Compound & Space group & Case & Functional & Remark & Result \\
\hline
MoHfO$_4$ & I4$_1$/amd & neutral Mo$_{Hf}$ center, 24-atom simulation cell & r2SCAN+rVV10 & - & net spin moment of the cell 10 μB; largest spin moment on one atom 1.453 μB \\
MgCd5Te6 & P-4m2 & Sb substituting for Te (site 1 of 3), 1 in 12 & BLYP & doubtful & net spin moment of the cell 0.331 μB; largest spin moment on one atom 0.145 μB \\
Ta$_2$LiNaS$_4$ & P$\bar{3}$m1 & neutral V$_{Li}$ center, 72-atom simulation cell & r2SCAN meta-GGA & doubtful & net spin moment of the cell 0.498 μB; largest spin moment on one atom 0.014 μB \\
cubic hafnium pyrovanadate & Pa$\bar{3}$ & Lu$_{Hf}$ center, sublattice concentration 1/4 & TASK & - & net spin moment of the cell 1 μB; largest spin moment on one atom 0.065 μB \\
Sb$_4$Te$_3$ & C2/m & Mn$_{Sb}$ center (site 4 of 4), sublattice concentration 1/24 & rVV10 & doubtful: the moment doesn't fit the electron count, so bands are partly filled on this k-mesh & net spin moment of the cell 4.222 μB; largest spin moment on one atom 4.153 μB \\
CdTe (cadmium telluride) & - & Ta$_{Cd}$ center, sublattice concentration 1/16 & DFT (PBEsol) & doubtful: the moment doesn't fit the electron count, so bands are partly filled on this k-mesh & net spin moment of the cell 2.75 μB; largest spin moment on one atom 1.348 μB \\
LiNbO3-type zinc metastannate & R3c & Ag$_{Sn}$ center, sublattice concentration 1/8 & r2SCAN meta-GGA & - & net spin moment of the cell 1 μB; largest spin moment on one atom 0.394 μB \\
MoVS3Se & P3m1 & neutral Mo vacancy (next to 6 S), 36-atom cell & HISS & - & net spin moment of the cell 6.011 μB; largest spin moment on one atom 1.270 μB \\
BiCsO$_2$ & C2/c & Pb$_{Bi}$ center, sublattice concentration 1/8 & WC & - & net spin moment of the cell 1 μB; largest spin moment on one atom 0.255 μB \\
BaLi$_2$GeO$_4$ & I$\bar{4}$2m & Ga$_{Ge}$ center, dopant: Ga, 25% & r2SCAN meta-GGA & - & net spin moment of the cell 1 μB; largest spin moment on one atom 0.189 μB \\
Hf$_2$BiNaO$_6$ & R3 & P$_{O}$ center (2-fold site), sublattice concentration 1/18 & DD-r2SCANH & - & net spin moment of the cell 1 μB \\
Ge & P43212 & Re substituting for Ge (site 1 of 2), 1 in 48 & revTPSS & - & net spin moment of the cell 0.999 μB; largest spin moment on one atom 0.754 μB \\
ZnO & F-43m & Ni substituting for Zn, 1 in 27 & PBEsol+U & - & net spin moment of the cell 2.074 μB; largest spin moment on one atom 1.734 μB \\
GaAg$_2$BO$_4$ & I$\bar{4}$ & Zn$_{Ga}$ center, sublattice concentration 1/5 & r2SCAN meta-GGA & - & net spin moment of the cell 1 μB; largest spin moment on one atom 0.074 μB \\
Al2RaTe4 & I422, tetragonal & Y-for-Ra substitution, substituted fraction x = 1/4 & r2SCAN meta-GGA & doubtful & net spin moment of the cell 0.500 μB; largest spin moment on one atom 0.197 μB \\
tetragonal silver thiogallate & - & Te$_{Ag}$ center, dopant: Te, 25% & WC & - & net spin moment of the cell 0.919 μB; largest spin moment on one atom 0.240 μB \\
LiInPb2O6 & R3 & neutral In-on-Pb antisite (site 2 of 2), 30-atom cell & DFT (PBEsol) & - & net spin moment of the cell 1 μB; largest spin moment on one atom 0.117 μB \\
Al7PAs6 & R3m & neutral Al-on-As antisite (site 5 of 6), 42-atom cell & DFT (PBEsol) & - & net spin moment of the cell 0.023 μB; largest spin moment on one atom 0.002 μB \\
Ni$_5$Ba$_6$O$_{15}$ & R32 & Mg$_{Ni}$ center (site 3 of 3), sublattice concentration 1/5 & r2SCAN meta-GGA & - & net spin moment of the cell 0.001 μB; largest spin moment on one atom 0.001 μB \\
CaCu2O4 & Pmna & P substituting for O (site 1 of 2), 1 in 16 & TASK & - & net spin moment of the cell 1 μB; largest spin moment on one atom 0.507 μB \\
BiAt & C2/m & Pb$_{Bi}$ center (5-fold site), sublattice concentration 1/12 & r2SCAN+rVV10 & doubtful: the moment doesn't fit the electron count, so bands are partly filled on this k-mesh & net spin moment of the cell 0.783 μB; largest spin moment on one atom 0.215 μB \\
bismuth platinate pyrochlore & - & Cr$_{Pt}$ center, sublattice concentration 1/8 & DFT (PBEsol) & doubtful: the moment doesn't fit the electron count, so bands are partly filled on this k-mesh & net spin moment of the cell 2.108 μB; largest spin moment on one atom 1.978 μB \\
KNaRu2O6 & C2/c & Cs substituting for K, 1 in 4 & r2SCAN meta-GGA & not the ground state; doubtful: two programs disagree under PBEsol & net spin moment of the cell 8 μB \\
H$_2$PbAlO$_2$F$_3$ & P$\bar{1}$ & neutral V$_{F}$ center (next to 1 Al), 36-atom simulation cell & DFT (PBEsol) & - & net spin moment of the cell 1 μB; largest spin moment on one atom 0.104 μB \\